Task: estimate the DFT-PBEsol result for tetragonal P42/nmc HfO2 with Mg substituting 3.12% of the cation sites and charge-compensating vacancies on 1.56% of the O sites (in-plane cell vectors of the polar phase's (001) plane scaled by +1% biaxial strain, own orientation of lowest energy, one special quasi-random Hf31MgO63 cell) (remark: the same calculation in r2SCAN+rVV10 missed its lab check; the tetragonal cell is distorted, and is tetragonal only on average).
Answer: mean static permittivity (at fixed strain) 29.1, static permittivity normal to the film (at fixed strain, with its fourfold axis in the film's plane) 32.1, lowest principal static permittivity (at fixed strain) 21.2, middle principal static permittivity (at fixed strain) 29.5 and highest principal static permittivity (at fixed strain) 36.6

Task: estimate the DFT-r2SCAN result for an O atom (bonded to 1 In, 1 Ga and 2 Zn; 2.93 Å from the defect) at an O vacancy holding one H (charge +1; as H on metal; the missing O was bonded to 1 In, 2 Ga and 1 Zn; nearest metals Ga at 1.8 Å, Zn at 1.9 Å, In at 2.6 Å, Ga at 2.9 Å and Ga at 3.3 Å) in amorphous In-Ga-Zn-O (In:Ga:Zn = 1:3:6) (remark: not checked against measurements; a learned potential made the glass; includes a lasting rearrangement of the glass; without the cell's charged background, about 0.2 eV higher per unit of positive charge; with the core hole its sign may differ).
Answer: initial-state O 1s binding-energy shift (relative to its element's mean in the defect-free film) 0.72 eV and initial-state O 1s binding-energy shift (relative to the same atom without the defect) -0.04 eV

Q: What does B2GP-PLYP-D3(BJ)//ωB97X-D3(BJ) give for the gas-phase dissociative electron attachment e⁻ + SiMe3(NHMe) → SiMe2(NHMe) + CH3⁻ (remark: not checked against measurements)?
A: The thermochemical threshold energy at 0 K is 3.84 eV.

Task: estimate the HSE06-D3(BJ)//r²SCAN+rVV10 result for the reaction PH2(tBu) → PH(tBu)* + H* (opening one of the surface's Si-Si bonds; PH2(tBu) = (tert-butyl)phosphine) on Si(110), with one H on each top Si atom (1.25 nm² cell) (remark: not checked against measurements).
Answer: reaction energy (from the separated reactants to the adsorbed products) 0.05 eV

Q: What does DFT-PBEsol give for Cl at the Ir Σ3 (112)[1-10] symmetric tilt GB (fcc) (areal solute density 1/0.72 nm⁻²) (remark: only its sign in r2SCAN was checked against measurements)?
A: The Rice-Wang change in the work of separation per solute atom (negative if embrittling) (solute left where the cleavage finds it) is -3.24 eV.

Task: estimate the DFT-PBEsol result for an isolated Ir adatom on Ru(0001) under 3% biaxial tensile strain (remark: not checked against measurements).
Answer: hopping diffusion barrier in the easiest direction 0.706 eV

Task: estimate the r²SCAN+rVV10 on rescaled rev-vdW-DF2 geometries result for As incorporated at one Si lattice site in the surface plane of CoSi(100) with mixed Co–Si termination (remark: the same calculation in rev-vdW-DF2 missed its lab check on pure metals; the slab may have a lower magnetic state; the clean slab may be magnetic).
Answer: substitution energy (As taken from gaseous AsH3 minus 3/2 H2, Si returned to solid Si) -0.71 eV

Task: estimate the DFT-r2SCAN result for a Ga atom (bonded to 4 O at 1.82 to 1.88 Å) in low-density a-InGaZnO4 (ρ = 5.24 g/cm³) (quenched sample no. 6, free of defects) (remark: such values missed their lab check; a learned potential made the glass).
Answer: quadrupole coupling C_Q of ⁷¹Ga 11.5 MHz and field-gradient asymmetry η 0.69

Task: estimate the rev-vdW-DF2 result for a 5-layer stack of WS2 in AbA BcB CbC AcA CbC stacking (stacking sequence read from the bottom up, capital letters denote anions) (remark: not checked against measurements).
Answer: valence band maximum relative to the vacuum above -5.380 eV and conduction band minimum relative to the vacuum above -4.304 eV

Q: What does DD-r²SCAN give for Rh at the Si position (Rh_Si) in zinc-blende Si0.5Ge0.5 (ordered compound, not a random alloy, M_tot(q = +1) = 0 μB, M_tot(q = 0) = 1 μB) (remark: the same atoms are lower as another defect)?
A: The transition level above valence band (+1/0) is 0.48 eV and the transition level below conduction band (+1/0) is 0.62 eV.

Task: estimate the rev-vdW-DF2 result for a single chlorine solute atom on a substitutional site 3.7 Å below the (100) surface of rhodium (remark: this method missed its lab check on pure metals).
Answer: substitution energy (Cl taken from gaseous HCl minus ½ H2, Rh returned to solid Rh) 3.37 eV

Q: What does DD-r²SCAN give for an interstitial Ta atom (Ta_i) in monoclinic HfO2 (spin-polarized, total moment 1 μB at charge state -2 and 0 μB at charge state -3) (remark: one charge is never the lowest (negative U))?
A: The transition level above valence band (-2/-3) is 6.08 eV and the transition level below conduction band (-2/-3) is 0.50 eV.

Q: What does r²SCAN+rVV10 give for α-MoO3(010) (initially bare) at a coverage of 3.1 HF/nm² (A = 1.29 nm² per surface cell) (remark: the slab may be too thin)?
A: The number of broken back bonds in the cell is 0.0.

Task: estimate the ωB97M(2) with measured sublimation enthalpies and rev-vdW-DF2's formation energy of the solid result for the reaction Sc(MeCp)3(g) + 3/2 [AlI3]2(g) + 3 H2(g) → Al3Sc(s) + 3 cyclo[C(CH2)CHCHCHCH](g) + 9 HI(g) (remark: the same calculation in ωB97M-V missed its lab check).
Answer: reaction enthalpy at 298 K 15.69 eV

Q: What does DFT-HSE06 give for a C atom (bonded to 1 C at 1.65 Å and 3 Si at 1.92 to 1.93 Å; bonded to the added C; 6.3 Å into the 4H-SiC from the interface at the Si face (0001) of 4H-SiC) at C on Si's site (charge 0; 5.8 Å into the 4H-SiC from the interface at the Si face (0001) of 4H-SiC) in a stack of nitrided SiO2/4H-SiC (polar faces) (remark: one small model of the interface)?
A: The intrinsic-atomic-orbital (IAO) charge of C (ground state) is -0.76 e.

Q: What does optB86b-vdW give for an antiparallel bilayer of HfSe2 in AbC AcB stacking (under a vertical pressure of 2 GPa, sites lettered from the bottom, anions in capitals) (remark: not checked against measurements)?
A: The electrostatic potential step (vacuum above minus below) is 98.6 mV, the interlayer shear mode of rigid layers is 16.2 cm-1, the interlayer breathing mode of rigid layers is 37.6 cm-1 and the mean electrostatic potential at the upper layer's atoms minus the lower's is 81.1 mV.

Q: What does r²SCAN+rVV10//rev-vdW-DF2 give for bond scission in adsorbed SiClOC(CH3)(CHC(CH3)(O)) yielding the adsorbates SiOC(CH3)(CHC(CH3)(O)) and Cl on the Si-terminated (011) facet of PtSi (cell edges b < a < c) (remark: the same calculation in rev-vdW-DF2 missed its lab check)?
A: The activation barrier from the adsorbed reactant is 0.54 eV.

Task: estimate the r²SCAN with semicore states result for an O atom (bonded to 3 In and 1 Ga at 1.88 to 2.32 Å) in amorphous In-Ga-Zn-O (In:Ga:Zn = 2:2:1) (quenched sample no. 4, free of defects) (remark: such values missed their lab check; a learned potential made the glass; the sign means little, as η is near 1).
Answer: quadrupole coupling C_Q of ¹⁷O 3.36 MHz

Task: estimate the rev-vdW-DF2 on r²SCAN+rVV10 geometries result for one niobium atom on an unsupported, defect-free monolayer of GaS (remark: not checked against measurements; the top is a crossing of two electronic states; a trap on the path costs more to leave; the highest hop lies on one face, not in the crossing; this method shows no barrier at that structure).
Answer: barrier to pass through the sheet from where it lands -0.01 eV

Task: estimate the r²SCAN-D4/SMD//B3LYP-D4 with no outer waters and a literature proton hydration energy result for the dissociation of C3H6O3 into H⁺ and C3H5O3⁻ in aqueous solution (ligand, in any protonation state: L-lactate) (remark: the same calculation in ωB97M-V/SMD missed its lab check; the method's mean absolute error on like measurements is 3.4 log units).
Answer: pKa at 25 °C 5.1

Task: estimate the harmonic transition-state theory on RPBE//rev-vdW-DF2 result for the reaction Al(iPr-amd)Cl2* → AlCl2* + iPr-amd* on Al-terminated θ-CuAl2(001) (iPr-amd: N,N'-diisopropylacetamidinate) (remark: the reactant is unbound in this method, so this means little).
Answer: log10 of the forward rate constant in s⁻¹ (200 °C) 8.9, log10 of the forward rate constant in s⁻¹ (300 °C) 9.9 and log10 of the forward rate constant in s⁻¹ (400 °C) 10.5

Task: estimate the RPBE//rev-vdW-DF2 result for Zr(MeCp) adsorbed on Si-terminated ZrSi2(021) (axes c < a < b) (remark: the same calculation in rev-vdW-DF2 missed its lab check).
Answer: formation energy (against Zr(s), CH4(g) and H2(g)) 4.67 eV

Q: What does PBE0-D3(BJ)/SMD//B3LYP-D4 with 12 explicit outer waters give for the aqueous equilibrium [Zr(OH)4(H2O)2] + C2H2O4 ⇌ [Zr(C2O4)(OH)2(H2O)3] + H2O (ligand, in any protonation state: oxalate) (remark: not checked against measurements, and ωB97M-V/SMD's mean absolute error on binding constants is 1.8 log units)?
A: The log10 of the equilibrium constant at 25 °C is 14.1.

Task: estimate the r²SCAN+rVV10 result for monoclinic (P21/c) HfO2 with Si on 6.25% of the cation sites (clamped to the polar phase's (001) plane at +1% biaxial strain, in its own lowest orientation, one quasi-random Hf30Si2O64 cell).
Answer: effective coordination number of Si 4.5, mean bond length of Si 1.727 Å, effective coordination number of Hf 6.5, mean bond length of Hf 2.111 Å, effective coordination number of O 3.1 and mean bond length of O 2.068 Å